Simulation summary

## monoclinic ScHf₄Ir₂Cu₃Sn₂Ge₃ in No. 5
DFT-r2SCAN results
volume: 19 Å³ per atom

## tetragonal Li₄Mg₅Zn₁₆Se₂₁Cl₄ in No. 119, ion: Mn2+
r²SCAN+U, scaled to measurement results
energy of Mn²⁺'s emission from r2SCAN+U: 2.16 eV

## tetragonal Rh₃ZnGeTe in No. 129
DFT-r2SCAN results
shear modulus: 29 GPa
Young's modulus: 73 GPa

## monoclinic MoCrAl₃Si in No. 7
DFT-PBEsol results
magnetic moment: 0.0 μB per atom